Computed values

Q: What does DFT-PBE give for low quartz (SiO2) (+3% uniaxial strain along [0001])?
A: The cell parameter a is 5.017 angstrom, the length of lattice vector c is 5.683 angstrom, the mass per unit volume is 2.416 g/cm3, the mean nearest-neighbour distance is 1.626 angstrom, the d_min(O–first shell) is 1.626 angstrom and the d_max from O to its first coordination shell is 1.629 angstrom.
As measured, unstrained SiO2 (quartz, P3121) has a = 4.913, c = 5.405 Å (298 K). As measured, unstrained SiO2 (β-quartz (low-temperature form, trigonal), P3121) has a density of 2.65 g/cm³ (293 K).